DFT results

r2SCAN run on HfNiIrIn (F4̄3m, no. 216) finished: density of states at the Fermi level with spin-orbit coupling = 0.27 per eV per atom
r2SCAN run on EuZnOSe (P6₃mc, no. 186) finished: formation enthalpy = -1.99 eV atom⁻¹
HSE06 run on Hg(PF₆)Br (P1, no. 1) finished: theoretical bandgap energy = 3.24 eV
r2SCAN run on MnRu₃Ga₂ (Cmmm, no. 65) finished: minimum Ru–Ga interatomic distance = 2.55 Å, minimum Mn–Ru interatomic distance = 2.59 Å
r2SCAN+rVV10 run on YPSe3S (P-1) finished: first-order pressure coefficient of the electronic gap = -108 meV/GPa, theoretical volumetric deformation potential of the energy gap = 2.20 eV, theoretical logarithmic volume derivative of the minimum direct bandgap = 2.40 eV, bulk modulus B = 20.4 GPa
r2SCAN run on CsKAuH3 (P63/mmc) finished: hole effective mass in the ab plane = 3.8 m0, effective hole mass along the crystallographic c axis = 1.8 m0
r2SCAN run on Zr₃Pd₄Bi₄ (Pm, no. 6) finished: Zr 4d projected DOS at the Fermi level (states/eV per Zr atom) = 0.58, Pd 4d projected DOS at the Fermi level (states/eV per Pd atom) = 0.17, Bi 6s projected DOS at the Fermi level (states/eV per Bi atom) = 0.014, Bi 6p projected DOS at the Fermi level (states/eV per Bi atom) = 0.17
r2SCAN+U run on Cs2FeO4 (Pnma) finished: b-axis hole effective mass = 8.0 m0, effective mass of holes in the a direction = 17 m0, effective hole mass along the crystallographic c axis = 24 m0